Calculated properties

According to r2SCAN meta-GGA, Pd3AuGa2 in Ibam has an Im ε<sub>inter</sub> at ħω = 0.5 eV of 35, an Im ε<sub>inter</sub> at ħω = 0.75 eV of 19, an Im ε<sub>inter</sub> at ħω = 1 eV of 9.4, an Im ε<sub>inter</sub> at ħω = 1.25 eV of 18, an Im ε<sub>inter</sub> at ħω = 1.5 eV of 31 and an Im ε<sub>inter</sub> at ħω = 2 eV of 20.

At the r2SCAN meta-GGA level, LaCo2Ga2 in I4/mmm shows an Im ε<sub>inter</sub> at ħω = 3 eV of 12 and an Im ε<sub>inter</sub> at ħω = 5 eV of 8.2.

According to r2SCAN meta-GGA, Mo<sub>2</sub>V<sub>5</sub> in #12 has an Im ε<sub>inter</sub> at ħω = 3 eV of 22 and an Im ε<sub>inter</sub> at ħω = 5 eV of 12.

According to r2SCAN+rVV10, BiPt<sub>2</sub>Te<sub>2</sub> in #194 has an Im ε<sub>inter</sub> at ħω = 3 eV of 12 and an Im ε<sub>inter</sub> at ħω = 5 eV of 6.7.

At the r2SCAN meta-GGA level, Mg13Al16 in I-43m shows an Im ε<sub>inter</sub> at ħω = 0.5 eV of 245, an Im ε<sub>inter</sub> at ħω = 0.75 eV of 134, an Im ε<sub>inter</sub> at ħω = 1 eV of 91, an Im ε<sub>inter</sub> at ħω = 1.25 eV of 85, an Im ε<sub>inter</sub> at ħω = 1.5 eV of 59 and an Im ε<sub>inter</sub> at ħω = 2 eV of 27.

According to r2SCAN meta-GGA, Cu<sub>4</sub>Pd<sub>2</sub>Pt in #71 has an Im ε<sub>inter</sub> at ħω = 3 eV of 10 and an Im ε<sub>inter</sub> at ħω = 5 eV of 6.2.

According to r2SCAN meta-GGA, Ca<sub>4</sub>CuIn<sub>12</sub> in #229 has an Im ε<sub>inter</sub> at ħω = 0.5 eV of 103, an Im ε<sub>inter</sub> at ħω = 0.75 eV of 70, an Im ε<sub>inter</sub> at ħω = 1 eV of 76, an Im ε<sub>inter</sub> at ħω = 1.25 eV of 54, an Im ε<sub>inter</sub> at ħω = 1.5 eV of 32 and an Im ε<sub>inter</sub> at ħω = 2 eV of 17.

At the r2SCAN meta-GGA level, AlCu in #11 shows an Im ε<sub>inter</sub> at ħω = 0.5 eV of 49, an Im ε<sub>inter</sub> at ħω = 0.75 eV of 37, an Im ε<sub>inter</sub> at ħω = 1 eV of 41, an Im ε<sub>inter</sub> at ħω = 1.25 eV of 39, an Im ε<sub>inter</sub> at ħω = 1.5 eV of 32 and an Im ε<sub>inter</sub> at ħω = 2 eV of 30.